When PdGe2 (space group Cmce) is calculated with PBEsol, the density of states N(E) averaged over approximately EF ± 0.4 eV is 0.347 states/eV per atom, the Hill-averaged shear modulus GH is 35.26 GPa, the VRH-averaged elastic modulus E is 96.34 GPa, the polycrystalline Poisson's ratio ν (Hill average) is 0.366, the aggregate compressional wave velocity VP is 4.527 km/s and the transverse elastic wave velocity in the polycrystal is 2.080 km/s.
We ran r²SCAN on Sr2OsRhO6 (space group R-3) (remark: doubtful: the gap is so narrow that the bands may be crossed or inverted) and found that its calculated bandgap is 0.07 eV.
We ran r²SCAN on ZrPbS3 (space group Pm-3m) (remark: doubtful) and found that its orientationally averaged effective hole mass (harmonic average) is 0.784 m_e.
When V2MoBaO8 (space group P-3m1) is calculated with r²SCAN, the stiffness matrix element C44 is 24.71 GPa, the largest atomic spin magnetic moment is 1.377 Bohr magnetons, the polycrystalline Poisson's ratio ν (Hill average) is 0.328, the aggregate compressional wave velocity VP is 5.169 km/s, the transverse elastic wave velocity in the polycrystal is 2.615 km/s and the θD from elastic constants is 346.6 K.
When ZnCdNi2Se4 (space group I-42m) is calculated with PET-OMat-S (machine-learned potential), the formation enthalpy is -0.33 eV/atom.
When Hf2FeIr2CoGa2 (space group P-4m2) is calculated with r²SCAN (remark: doubtful), the min. optical phonon freq. at Γ (imag. as negative) is 97.10 1/cm.
We ran SCAN+rVV10 on ZnPt4Fe (space group P4/mmm) and found that its net magnetic moment μ is 0.64 μB per atom.
We ran AM05 on CuAu2Co2Sb (space group P-6m2) and found that its net magnetic moment μ is 0.30 μB per atom.